potassium sodium nickel fluoride KNaNiF6 [F-43m] | PBE+U (remark: doubtful: the cell and its end members may not have kept one structure) | formation energy referenced to the Fm-3m phases of K2NiF6 and Na2NiF6: 12.55 meV atom⁻¹